Simulation summary

Formula	Symmetry	Method	Result
LiMgAlH₆	No. 150	r2SCAN meta-GGA	electron effective mass for density of states calculations 0.43 m_0; effective density of states at the conduction band edge at 300 K 7.2e+18 per cm³; energy offset of the second conduction band from the first 1.17 eV; m_h* 1.7 m_0; density of states effective mass of holes 4.8 m_0; 300 K effective density of valence-band states N_V 2.7e+20 per cm³
PbVTeO₆	No. 163	r2SCAN meta-GGA	electron effective mass for density of states calculations 5.6 m_0; effective density of states at the conduction band edge at 300 K 3.4e+20 per cm³; gap to the next-higher conduction band in the same spin channel 0.00 eV; m_h* 8.0 m_0; density of states effective mass of holes 13 m_0; 300 K effective density of valence-band states N_V 1.2e+21 per cm³
In₂Sn₃F₈	No. 15	r²SCAN+rVV10	electron effective mass for density of states calculations 1.2 m_0; effective density of states at the conduction band edge at 300 K 3.4e+19 per cm³; energy offset of the second conduction band from the first 0.14 eV; m_h* 2.5 m_0; density of states effective mass of holes 4.9 m_0; 300 K effective density of valence-band states N_V 2.8e+20 per cm³
CsBeUS₄	No. 11	r²SCAN+rVV10	electron effective mass for density of states calculations 5.0 m_0; effective density of states at the conduction band edge at 300 K 2.8e+20 per cm³; gap to the next-higher conduction band in the same spin channel 0.27 eV; m_h* 0.61 m_0; density of states effective mass of holes 1.4 m_0; 300 K effective density of valence-band states N_V 4e+19 per cm³
CaWON₂	No. 1	r2SCAN meta-GGA	electron effective mass for density of states calculations 4.1 m_0; effective density of states at the conduction band edge at 300 K 2.1e+20 per cm³; energy offset of the second conduction band from the first 0.37 eV; m_h* 3.4 m_0; density of states effective mass of holes 9.8 m_0; 300 K effective density of valence-band states N_V 7.7e+20 per cm³
Rb3Sr2PaO6	C2/m	r2SCAN meta-GGA	electron effective mass for density of states calculations 13 m_0; effective density of states at the conduction band edge at 300 K 1.1e+21 per cm³; energy offset of the second conduction band from the first 0.40 eV; m_h* 4.1 m_0; density of states effective mass of holes 8.3 m_0; 300 K effective density of valence-band states N_V 6e+20 per cm³
Rb₃Li₃Sb₂	No. 166	r²SCAN+rVV10	electron effective mass for density of states calculations 0.21 m_0; effective density of states at the conduction band edge at 300 K 2.4e+18 per cm³; energy offset of the second conduction band from the first 0.64 eV; m_h* 2.5 m_0; density of states effective mass of holes 9.7 m_0; 300 K effective density of valence-band states N_V 7.6e+20 per cm³
RbNaHg₂Br₆	No. 148	r²SCAN+rVV10	electron effective mass for density of states calculations 0.55 m_0; effective density of states at the conduction band edge at 300 K 1e+19 per cm³; energy offset of the second conduction band from the first 0.61 eV; m_h* 3.8 m_0; density of states effective mass of holes 9.5 m_0; 300 K effective density of valence-band states N_V 7.3e+20 per cm³
C₂H₄ONF	No. 2	r²SCAN+rVV10	electron effective mass for density of states calculations 1.6 m_0; effective density of states at the conduction band edge at 300 K 5.2e+19 per cm³; energy offset of the second conduction band from the first 0.80 eV; m_h* 4.0 m_0; density of states effective mass of holes 7.5 m_0; 300 K effective density of valence-band states N_V 5.2e+20 per cm³
ZnMnSnO4	P4122	r²SCAN+U	electron effective mass for density of states calculations 0.28 m_0; effective density of states at the conduction band edge at 300 K 3.6e+18 per cm³; gap to the next-higher conduction band in the same spin channel 2.48 eV; m_h* 45 m_0; density of states effective mass of holes 36 m_0; 300 K effective density of valence-band states N_V 5.5e+21 per cm³
NaMnI₃	No. 11	r²SCAN+U+rVV10	electron effective mass for density of states calculations 3.6 m_0; effective density of states at the conduction band edge at 300 K 1.7e+20 per cm³; gap to the next-higher conduction band in the same spin channel 0.17 eV; m_h* 4.2 m_0; density of states effective mass of holes 8.8 m_0; 300 K effective density of valence-band states N_V 6.5e+20 per cm³
barbosalite (Fe₃(PO₄)₂(OH)₂)	-	r²SCAN+U	electron effective mass for density of states calculations 18 m_0; effective density of states at the conduction band edge at 300 K 2e+21 per cm³; gap to the next-higher conduction band in the same spin channel 0.01 eV; density of states effective mass of holes 21 m_0; 300 K effective density of valence-band states N_V 2.4e+21 per cm³; valence-band separation E_v1 − E_v2 within the VBM spin channel 1.07 eV